First-principles data

Within DFT-LDA, GaAl4PAs4 (010) (Imm2) (10.0 Å thick layer) is found to have an EA of 4.6 eV.
A sheet of Sb2S2Te (R3m) (1 layer) was studied in HSE06+D3(BJ) (remark: doubtful), where its EA equals 3.9 eV.
The (100) surface of Pb4SnSSe4 (I4/m) (19.1 Å film) was studied in DFT-LDA, where its EA equals 4.1 eV.
Within rev-vdW-DF2, bismuth on the tin site (6-fold site) in a sheet of Sn2O3 (1-in-12 replacement) (remark: doubtful) is found to have an EA of 5.6 eV.
In3Al2P5 (010) (Cm) (8.1 Å thick layer) was studied in vdW-DF3-opt1, where its EA equals 4.2 eV.
The (100) surface of GaAlN2 (Pna21) (8.2 Å film) was studied in r2SCAN meta-GGA, where its EA equals 3.3 eV.
A nanosheet of MgI2 (R-3m) (1-layer slab) was studied in rVV10, where its EA equals 3.0 eV.
Al2PN (010) (Cm) (15.6 Å thick layer) was studied in r2SCAN meta-GGA, where its EA equals 2.9 eV.
CsCuSe (100) (Cmcm) (5.4 Å thick layer) was studied in HISS+SOC, where its EA equals 0.7 eV.
Within HSE06 hybrid DFT, Ti2V2GaS8 (110) (Imm2) (9.7 Å thick layer) (remark: doubtful) is found to have an EA of 5.1 eV.
Within HSE06 hybrid DFT, Ca2MgSbBi (100) (Cmc21) (9.4 Å thick layer) is found to have an EA of 3.3 eV.
GdSi (010) (Pnma) (3.8 Å thick layer) was studied in HISS, where its EA equals 2.9 eV.
Within r2SCAN meta-GGA, LiNbO3-type LiUO3 (11-20) (10.8 Å thick layer) is found to have an EA of 3.3 eV.
A nanosheet of BaSeS (Cmcm) (thickness of 2 layers) was studied in HLE17, where its EA equals 4.1 eV.
KAl2NbO6 (001) (C2/c) (11.3 Å thick layer) was studied in DFT (PBEsol), where its EA equals 3.4 eV.
The (0001) surface of hexagonal YH3O3 (P63/m) (5.2 Å film) was studied in DFT (PBEsol), where its EA equals 1.7 eV.